At the transition-state theory on optB88-vdW//r2SCAN+rVV10 level, tricarbonyl(trimethylenemethane)ruthenium adsorbed on a full inhibitor layer of phenol (bound by phenol → C6H5O* + ½ H2; 5.6 per nm²), less one molecule per cell, on bare TiN(100) slab (1.78 nm² surface unit cell, gas-phase pressure of 10 Pa) (remark: not checked against measurements; with estimated vibrations) shows a lg θeq for molecular adsorption at 250 °C, with no reactions considered of -5.7.

According to HSE06-D3(BJ)//r2SCAN+rVV10, the reaction CoCp(CO)2 → Co(C5H5)(CO)* + CO (CoCp(CO)2 = dicarbonyl(cyclopentadienyl)cobalt) at a full inhibitor layer of bis(dimethylamino)dimethylsilane (bound by SiMe2(NMe2)2 + H* → SiC4H12N* + C2H7N; 2.1 per nm²) on a-SiO2 (4.1 OH/nm²) (1.45 nm² surface unit cell) (remark: not checked against measurements; its electronic state is in doubt; one patch of a glass that a learned potential made; the slab has a lower form) has a ΔE‡ relative to the separated reactants of 1.40 eV, a ΔE‡ (from the adsorbed state) of 2.06 eV and an inhibitor-induced shift in transition-state energy (inhibited minus uninhibited surface, each at its best site) of 0.30 eV.

At the transition-state theory on r2SCAN+rVV10 level, bis(ethylcyclopentadienyl)ruthenium adsorbed on a full inhibitor layer of butanethiol (bound by BuSH → C4H9S* + ½ H2; 5.9 per nm²), less one molecule per cell, on bare Cu(100) (1.01 nm² cell) (remark: not checked against measurements; crowded by its periodic images; the reference layer relaxed to a lower form; with estimated vibrations) shows an Arrhenius activation energy of molecular desorption at 250 °C of 0.58 eV, a log10 of the prefactor of molecular desorption in s⁻¹ at 250 °C of 18.2, a log10 k_des (k_des in s⁻¹) for desorption of the intact molecule at 150 °C of 11.3 and a log10 k_des (k_des in s⁻¹) for desorption of the intact molecule at 250 °C of 12.6.

At the transition-state theory on HSE06-D3(BJ)//r2SCAN+rVV10 level, diethylzinc adsorbed on a full inhibitor layer of (dimethylamino)trimethylsilane (bound by SiMe3(NMe2) + H* → SiC3H9* + C2H7N; 2.5 per nm²), less one molecule per cell, on amorphous HfO2 with 6.7 OH per nm² (1.19 nm² cell, gas at 10 Pa) (remark: not checked against measurements; one patch of a glass that a learned potential made; with estimated vibrations) shows a lg θeq for molecular adsorption at 250 °C, with no reactions considered of -2.9.

According to optB88-vdW//r2SCAN+rVV10, H2O adsorbed on a full inhibitor layer of butylamine (bound by BuNH2 → C4H10N* + ½ H2; 6.1 per nm²) on bare W(110) slab (1.48 nm² surface unit cell) (remark: r2SCAN+rVV10 missed its lab check on layers' densities and losses) has an adsorption energy of the intact molecule, negative when bound of -0.13 eV.

According to transition-state theory on optB88-vdW//r2SCAN+rVV10, the reaction Ru(acac)3 → C15H20O6Ru* + H* (by C-H scission; Ru(acac)3 = tris(acetylacetonato)ruthenium) on bare Ru(0001) (1.57 nm² cell, gas at 10 Pa) (remark: r2SCAN+rVV10 missed its lab check on sticking probabilities; assumes that the H is carried off; crowded by its periodic images; the adsorbed molecule has a nearly broken bond) has a log10 of net reaction events per site per second at 150 °C, disregarding competing reactions of -0.5, a log10 of net reaction events per site per second at 250 °C, disregarding competing reactions of 2.0, a log10 of net reaction events per site per second at 350 °C, disregarding competing reactions of 3.5 and a log10 of net reaction events per site per second at 450 °C, disregarding competing reactions of 3.9.

According to r2SCAN+rVV10, the reaction [C4H10O3Si]H* + MoCl5 → [C4H10O3Si]MoCl4* + HCl at a full inhibitor layer of butyltrihydroxysilane (bound by Si(nBu)(OH)3 + NH2* → SiC4H11O3* + NH3; 3.4 per nm²) on non-crystalline Si3N4 with 4.3 surface NH2 and 4.3 surface NH per square nanometer (1.16 nm² surface unit cell) (remark: not checked against measurements; its edge-sharing tetrahedra may be unusually reactive; one patch of a glass that a learned potential made; the slab has a lower form) has an adsorbed-product state energy with respect to the isolated reactants of -0.10 eV and an overall reaction energy, separated reactants to separated products of 0.08 eV.